orthorhombic Pd2FeSeS (Ima2) was studied in r²SCAN (remark: doubtful: it includes the strain energy of another functional's geometry), where its energy of mixing from FePd2Se2 and FePd2S2 in the Ibam structure equals 14.51 meV/atom.